| compound | symmetry | case | theory | remark | result |
|---|---|---|---|---|---|
| reaction Ru(chd)(CO)3* → Ru(CO)3* + chd* on Al-terminated RuAl(100) precovered with 14.9 Al per nm² | - | 1.61 nm² cell, chd: 1,3-cyclohexadiene | harmonic transition-state theory on RPBE//rev-vdW-DF2 | the surface itself rearranges; the layer is metastable; DFT didn't follow the whole path; may be too fast, as any rise to the separated fragments isn't counted; the reactant is unbound in this method, so this means little | decadic logarithm of the forward rate coefficient in s⁻¹ at 200 °C -1.0; decadic logarithm of the forward rate coefficient in s⁻¹ at 300 °C 1.2; decadic logarithm of the forward rate coefficient in s⁻¹ at 400 °C 2.8 |
| PF₃-precovered Rh(111) (3.0 PF₃ per nm²) with adsorbed HCHO | - | surface cell area 1.01 nm² | rev-vdW-DF2 | this method missed its lab check on clean surfaces | adsorption energy (negative values indicate binding) -1.15 eV; ΔΔE_ads vs. clean surface (positive = weaker binding) -0.02 eV |
| β-Si3N4(0001) with 6.0 OH and 6.0 NH per nm² | - | O atom (bonded to N and Si of the surface; accepting an H bond from O) of adsorbed atomic O, coverage 0.67 per nm² | PBEsol ΔSCF on r2SCAN+rVV10 geometries | its lab check passed, but had no case like this; the surface is metastable, as it has a lower form; a bond of the surface opens; less sure, as electrons probably drifted into a level that the hole pulls down | BE(O 1s) relative to E_vac of the surface prior to adsorption (single-line experimental calibration) 538.57 eV |
| 0.25 ML O(fcc)/Ir(111)-(2×2) | - | O atom (bonded to C, and to Ir of the surface) of intact adsorbed Co(CO)3(NO), surface coverage 0.98 nm⁻² | RPBE ΔSCF on r2SCAN+rVV10 geometries | not checked against measurements; partly dissociated, with a bond stretched by over 18%; at best metastable, as a reacted form is lower | BE(O 1s) + Φ(adsorbate-free surface) − BE(O 1s, O bonded to C in Co(CO)₃(NO) gas) -3.71 eV |
| non-crystalline In–Ga–Zn oxide with [In]:[Ga]:[Zn] = 4:1:1 | - | Ga atom (bonded to 4 O at 1.82 to 1.88 Å), pristine, quenched model 7 | HSE06 on r2SCAN geometries | such values missed their lab check; a learned potential made the glass | ⁷¹Ga C_Q 11.8 MHz |
| amorphous Ga-Zn-O with Ga:Zn = 5:1 | - | O atom (bonded to 3 Ga; 2.08 Å from the defect) at an O vacancy (charge 0; the missing O was bonded to 3 Ga; nearest metals Ga at 1.6 Å, Ga at 1.7 Å, Ga at 2.1 Å, Zn at 2.8 Å and Ga at 3.0 Å) | DFT-r2SCAN | not checked against measurements; a learned potential made the glass; with the core hole its sign may differ | initial-state chemical shift of the O 1s binding energy from its mean in the defect-free film -0.23 eV; defect-induced initial-state shift in the O 1s binding energy of the same atom 0.26 eV |
| Zn and Ti co-doped wurtzite Al₀.₆₇Sc₀.₃₃N (2.08% and 2.08% of cation sites, respectively) | - | cell relaxed to zero stress, single Al₃₀Sc₁₆TiZnN₄₈ SQS, all units switched together via the layered hexagonal phase | r2SCAN+rVV10 | this method missed its lab check; real films switch at far lower fields | intrinsic Ec from the steepest slope of the path (forward) 11.1 MV/cm; intrinsic switching field from the maximum slope of the energy path, backward 10.2 MV/cm |
| ferroelectric orthorhombic HfO₂ | - | defect pair of a Ta dopant on a Hf site and a Sr dopant on a Hf site, charge 0, spin 1/2, about C1 symmetry, nucleus: O with 1 O at 2.08 Å and 4 Hf at 2.19 to 2.31 Å, 2.08 Å from the atom with the most spin | DFT-HSE06 | this charge is never the stable one; the electron may be partly the host's own | isotropic ¹⁷O HFCC -74.7 MHz; anisotropic ¹⁷O hyperfine coupling constant b (A∥ = a + 2b) -58.5 MHz; ¹⁷O NQCC -5.41 MHz; asymmetry parameter η 0.31; net spin within the atom's Voronoi cell 0.353 electrons; net s-electron spin within the atom's projector augmented-wave sphere 0.011 electrons |
| amorphous SiO₂ with 1.4 free OH per nm² | - | ligand transfer O* + COF2 → O-COF* + F*, which hands F to a top Si atom (originally bonded to 4 O), 1.45 nm² surface cell | transition-state theory on ωB97M-V//r2SCAN+rVV10 with a CCSD(T) cluster correction | not checked against measurements; one patch of a glass that a learned potential made; the site is in a strained three-membered ring; the surface is metastable, as it has a lower form | log10 of the reaction rate per free site (s⁻¹) from the gas at 1 Torr and 150 °C -13.2; log10 of the reaction rate per free site (s⁻¹) from the gas at 1 Torr and 250 °C -10.5; log10 of the reaction rate per free site (s⁻¹) from the gas at 1 Torr and 350 °C -8.6; log10 of the first-order rate constant in s⁻¹ for reaction of the adsorbed reactant at 150 °C -6.2; log10 of the first-order rate constant in s⁻¹ for reaction of the adsorbed reactant at 250 °C -2.9; log10 of the first-order rate constant in s⁻¹ for reaction of the adsorbed reactant at 350 °C -0.6 |
| hydroxylated wz-ZnO(0001) (5.6 μ-OH nm⁻²) | - | C atom (in C2H6Al; bonded to 3 H and Al; C-Al 2.02 Å) of reacted AlMe3 (split into C2H6Al (on O) and CH3 (on Zn)), surface coverage 0.92 nm⁻² | PBEsol ΔSCF on r2SCAN+rVV10 geometries | not checked against measurements; the slab has an unscreened polarization field; other products may be lower | shift in C 1s binding energy from that of C bonded to 3 H and Al in gaseous trimethylaluminum (TMA) -2.82 eV |
| Ni(111) (clean surface) | - | ordered monolayer of the carboxylic acid C13H26O2 (R-COOH → RCOO* + ½ H2, R = dodecyl), surface density 3.85 molecules per nm², 1 in each cell | BEEF-vdW on rev-vdW-DF2 geometries | not checked against measurements; uncertain by about 0.2 μB | adsorption-induced change in the spin magnetic moment of the ferromagnetic slab 0.1 μB per molecule |
| monoclinic ZrO2 | P21/c | C on O's site next to Ti on Zr's site, charge +1, spin 1/2, on the O site with 3 Zr at a mean 2.09 Å, about C1 symmetry, nucleus: Zr with 6 O at 2.04 to 2.28 Å and 1 C at 2.69 Å, 2.69 Å from the atom with the most spin | PBEsol on HSE06 geometries | this charge is never the stable one | net spin within the atom's Voronoi cell 0.019 electrons |